Simulation summary

With DFT-r2SCAN, we obtain for BiSbIn2O6 in Pmn21 an electron effective mass m* of 0.67 m0.
With DFT-PBEsol, we obtain for Cu₈SeO₃ in F4̄3m an electron effective mass m* of 0.67 m0.
With DFT-PBEsol, we obtain for Na₂SrOsO₆ in Fm3̄m an electron effective mass m* of 0.73 m0.
With DFT (LDA), we obtain for NaLiSe in P4₂/mmc an electron effective mass m* of 0.24 m0.
Calculations on BaSrZr₂O₆ in R3 with DFT-PBEsol yield an electron effective mass m* of 0.50 m0.
With DFT-HSE06, we obtain for Ga₅NP₄ in R3m an electron effective mass m* of 0.11 m0.
With DFT-PBEsol, we obtain for Zn₅Se₃Te₂ in R3m an electron effective mass m* of 0.08 m0.
Calculations on Sn₂Ge₂SSe₃ in Pm with MS1 yield an electron effective mass m* of 0.35 m0.
Calculations on NaLi₂YP₂ in P3̄m1 with mBJ yield an electron effective mass m* of 0.55 m0.
With DFT-r2SCAN, we obtain for CsRb₂ReO₄ in I4̄ (remark: doubtful) an electron effective mass m* of 2.41 m0.
With DFT-r2SCAN, we obtain for PbZn₂CdSe₂Te₂ in Cm an electron effective mass m* of 0.45 m0.
With DFT-PBEsol, we obtain for Ag₂CdSiSe₂Te₂ in C2 an electron effective mass m* of 0.06 m0.
Calculations on CsKPH in P3m1 with BEEF-vdW yield an electron effective mass m* of 0.30 m0.
Calculations on PbCaF₄ in P4/mmm with GLLB-SC yield an electron effective mass m* of 0.92 m0.
Calculations on Li₂GaScO₄ in P2/m with DFT-HSE06 yield an electron effective mass m* of 0.49 m0.
With rev-vdW-DF2, we obtain for Rb₂NaRhH₆ in P3̄m1 an electron effective mass m* of 0.94 m0.
With SCAN, we obtain for Pb₂CdS₂Se in Cm an electron effective mass m* of 0.26 m0.
With DFT-PBEsol, we obtain for CsLaSe₂ in P3̄m1 an electron effective mass m* of 0.58 m0.
With WC, we obtain for NaLuAs₂O₆ in R3 an electron effective mass m* of 0.69 m0.
With DFT-r2SCAN, we obtain for CdHg2Zn2Se5 in R3m an electron effective mass m* of 0.04 m0.
With DFT-HSE06, we obtain for Mg6NPAs2 in Fm-3m an electron effective mass m* of 0.09 m0.
Calculations on half-Heusler TiIrSb in F4̄3m with DFT-PBEsol (remark: doubtful: two programs disagree under PBEsol) yield an electron effective mass m* of 0.63 m0.
With DFT-PBEsol, we obtain for KHI₂ in P6₃/mmc an electron effective mass m* of 0.45 m0.
Calculations on PbCd₃Zn₂Se₆ in Cm with HLE16 yield an electron effective mass m* of 0.40 m0.